- Ca<sub>2</sub>CoSiO<sub>6</sub> (P2<sub>1</sub>/c): HSE06 E<sub>g</sub>^HSE06 2.05 eV
- KFe<sub>2</sub>AsO<sub>5</sub> (R3): r2SCAN formation energy per atom -1.60 eV per atom
- EuAcO<sub>2</sub>Se (P3m1): r2SCAN ρ<sub>calc</sub> 7.76 g/cc, cohesive energy E<sub>c</sub> 5.80 eV per atom, density of states at the Fermi level 0.63 per eV per atom
- Cs2TiBr6 (Fm-3m): G0W0 from r²SCAN, before the exciton calculated QP gap E<sub>g</sub> (G₀W₀, no e–h interaction) 3.67 eV